Computed values

With DFT (r2SCAN), we obtain for BaMg<sub>5</sub>Sn<sub>2</sub> (Immm, #71) a Drude plasma energy ħΩ_p of 2.04 eV, a root-mean-square Fermi velocity of 4.23 ×10⁵ m/s, a resistivity–mean free path product (ρλ) of 53.7 ×10⁻¹⁶ Ω m², an ω<sub>p</sub>,min of 1.79 eV, a maximum plasma energy ħω_p of 2.24 eV and a ρ × λ (best axis) of 47.2 ×10⁻¹⁶ Ω m².
Calculations on V<sub>8</sub>Ga<sub>41</sub> (R-3, #148) with DFT (r2SCAN) yield a 3d-projected electron count per V site in the occupied bands of 4.2, a barycentre of the filled part of the V 3d band referenced to the Fermi energy of -1.92 eV, a 4s-projected electron count per Ga site in the occupied bands of 1.1, a barycentre of the filled part of the Ga 4s band referenced to the Fermi energy of -6.35 eV, a 4p-projected electron count per Ga site in the occupied bands of 2.0 and a barycentre of the filled part of the Ga 4p band referenced to the Fermi energy of -4.10 eV.
With r2SCAN+rVV10, we obtain for C28H34N4O2 (P-1) a 11 component of the elastic stiffness tensor in Voigt notation of 24.8 GPa, a 12 component of the elastic stiffness tensor in Voigt notation of 7.5 GPa, a 13 component of the elastic stiffness tensor in Voigt notation of 10.3 GPa, a 22 component of the elastic stiffness tensor in Voigt notation of 45.8 GPa, a 23 component of the elastic stiffness tensor in Voigt notation of 18.4 GPa and a 33 component of the elastic stiffness tensor in Voigt notation of 17.3 GPa.
Calculations on La<sub>2</sub>AgAlTe<sub>5</sub> (Cmc2<sub>1</sub>, #36) with r2SCAN+rVV10 yield a convex hull distance ΔE<sub>hull</sub> of 40 meV/atom, a cohesion energy of 4.28 eV atom⁻¹, a density of 6.39 g/cm^3 and a formation enthalpy with spin-orbit coupling of -1.175 eV atom⁻¹.